Crystal & Symmetry & Theory & Remark & Mixing energy relative to Ag5PS4Cl2 and Ag5PS4I2 in the Amm2 structure [meV atom⁻¹] \\
\hline
Ag10P2S8ICl3 & Cm & WC & doubtful: it includes the strain energy of another functional's geometry & -1.92 \\